Simulation summary

Pt3Al (Pm-3m), Ge substituting for Pt, 1 in 24 by HSE06 → density of states within about 0.4 eV of the Fermi energy 0.328 states/eV per atom
N5 Nb4 (No. 87), Hf dopant on a Nb site, sublattice concentration 1/16 by r2SCAN+SOC → density of states within about 0.4 eV of the Fermi energy 0.207 states/eV per atom
As4 Cu1 Zr2 (No. 115), neutral Zr-on-Cu antisite defect, supercell size: 28 atoms by HSE06 → density of states within about 0.4 eV of the Fermi energy 0.255 states/eV per atom
Fe2Pd5Au (Pbam), neutral Au-on-Pd antisite (site 3 of 3), 32-atom cell by PBEsol → density of states within about 0.4 eV of the Fermi energy 1.022 states/eV per atom, degree of spin polarisation around EF -63.91 %, cell spin magnetic moment 32.49 μB, max. atomic spin moment ms 3.305 μB
TaNb2WS8 (R3m), Se substituting for S (site 5 of 8), 1 in 24 by rVV10 → density of states within about 0.4 eV of the Fermi energy 0.539 states/eV per atom
Ga1 Ni14 V1 (No. 123), neutral Ni vacancy (site 3 of 5), supercell size: 32 atoms by PBEsol → density of states within about 0.4 eV of the Fermi energy 1.372 states/eV per atom, degree of spin polarisation around EF -35.91 %, cell spin magnetic moment 9.359 μB, max. atomic spin moment ms 0.717 μB
Ge3 Sn1 (No. 166), neutral Sn-on-Ge antisite defect (site 3 of 3), supercell size: 32 atoms by HSE06 → density of states within about 0.4 eV of the Fermi energy 0.043 states/eV per atom
Ag1 Ca2 Ge3 Zn4 (No. 115) by HSEsol → density of states within about 0.4 eV of the Fermi energy 0.210 states/eV per atom
Ag2 Se2 Si1 Te2 Zn1 (No. 42) by PBEsol → density of states within about 0.4 eV of the Fermi energy 0.091 states/eV per atom
Ir1 Sc1 Ti1 (No. 157) by HSE12s → density of states within about 0.4 eV of the Fermi energy 0.781 states/eV per atom
B2 La4 N1 O4 (No. 8) by PBEsol → density of states within about 0.4 eV of the Fermi energy 0.346 states/eV per atom, mixing enthalpy with respect to C2/m La4B2N5 and C2/m La4B2O5 -42.40 meV atom⁻¹
Fe5Si3 (P63/mcm), Li substituting for Fe (15-fold site), 1 in 20 by PBEsol → density of states within about 0.4 eV of the Fermi energy 0.909 states/eV per atom, degree of spin polarisation around EF -31.25 %, cell spin magnetic moment 25.61 μB, max. atomic spin moment ms 1.755 μB
Pd2AgZn (Fm-3m), neutral Pd-on-Ag antisite, 32-atom cell by r2SCAN+SOC → density of states within about 0.4 eV of the Fermi energy 0.237 states/eV per atom
B2 IrAl (Pm-3m) by SCAN → density of states within about 0.4 eV of the Fermi energy 0.326 states/eV per atom
As1 Si2 Zr5 (No. 69) by HSE06 → density of states within about 0.4 eV of the Fermi energy 0.636 states/eV per atom
ScNi2Al (Fm-3m) by r2SCAN → density of states within about 0.4 eV of the Fermi energy 0.613 states/eV per atom
Al2 C1 (No. 194) by r2SCAN → density of states within about 0.4 eV of the Fermi energy 0.043 states/eV per atom
Ru2 Ta1 Ti1 (No. 65), vanadium dopant on a Ti site (site 2 of 2), sublattice concentration 1/6 by HSE06 → density of states within about 0.4 eV of the Fermi energy 0.627 states/eV per atom
Ba1 In2 Ir1 (No. 160), Sn dopant on an In site (site 2 of 2), sublattice concentration 1/16 by PBEsol → density of states within about 0.4 eV of the Fermi energy 0.547 states/eV per atom
Ga1 Mn1 Ni6 (No. 123), Fe dopant on a Ni site (next to 4 Mn and 8 Ni), sublattice concentration 1/24 by r2SCAN → density of states within about 0.4 eV of the Fermi energy 0.607 states/eV per atom, degree of spin polarisation around EF -33.67 %, cell spin magnetic moment 28.95 μB, max. atomic spin moment ms 3.605 μB
TiNbW4N6 (Pmm2), S substituting for N (site 1 of 4), 1 in 12 by r2SCAN+SOC → density of states within about 0.4 eV of the Fermi energy 0.416 states/eV per atom
rhombohedral Mn5Al8 by r2SCAN+rVV10 → density of states within about 0.4 eV of the Fermi energy 0.481 states/eV per atom, degree of spin polarisation around EF -25.44 %, max. atomic spin moment ms 3.356 μB
FeAl3Si2 (I4cm), neutral Fe vacancy, 24-atom cell by r2SCAN → density of states within about 0.4 eV of the Fermi energy 0.316 states/eV per atom
Ag7 In3 (No. 12) by WC → density of states within about 0.4 eV of the Fermi energy 0.288 states/eV per atom